DFT results

* H interstitial near the amorphous Hf<sub>0.5</sub>Zr<sub>0.5</sub>O<sub>2</sub>/amorphous SiO<sub>2</sub> interface, 1.3 Å inside a-SiO<sub>2</sub> from interface 1, coordinated by 1 O (q = +1) or 1 Si (q = -1): HISS (remark: one site in one model; its depth differs with its charge; the same calculation in HSE06 missed its lab check) +1/-1 trap level above the valence band edge of amorphous Hf<sub>0.5</sub>Zr<sub>0.5</sub>O<sub>2</sub> 4.39 eV